Calculated properties

Crystal & System & Functional & Remark & Share of the named motion in the band [%] \\
\hline
alpha-cristobalite SiO2 (101) surface carrying 4.9 × 10¹⁴ single silanols/cm² & band of the rock of CH3 bonded to C (mixed with the antisymmetric Hf-O stretch of O bonded to C and Hf; the 4th highest in wavenumber of 5 such; one mode per cell) at the reacting site after the step O-H* + Hf(OiPr)4 → O-Hf(OiPr)3* + iPrOH, 1.6 nm² surface cell & r2SCAN+rVV10 & the product may have lower forms & 50 \\